Calculated properties

When MgPt9Al2 in P4/mmm is calculated with HSE, the DOS near E_F (about ±0.4 eV) is 0.521 states/eV per atom.

When the v_Cr^{0} defect in Cr4GeSe8 in F-43m (26-atom cell) is calculated with GGA-PBEsol, the DOS near E_F (about ±0.4 eV) is 0.341 states/eV per atom, the spin polarisation in the vicinity of the Fermi level is 64.17 %, the net spin magnetisation per cell is 16.87 μB and the largest local spin magnetic moment μ_spin is 2.697 μB.

We ran HSE on the Mn_Zr defect (12-fold site) in Zr5Te4 in I4/m (1 in 15) and found that its DOS near E_F (about ±0.4 eV) is 0.474 states/eV per atom, its spin polarisation in the vicinity of the Fermi level is -5.83 %, its net spin magnetisation per cell is 3.31 μB and its largest local spin magnetic moment μ_spin is 4.369 μB.

We ran r²SCAN on a neutral N interstitial in HfTiN2 in P63/mmc (32-atom cell) and found that its DOS near E_F (about ±0.4 eV) is 0.159 states/eV per atom.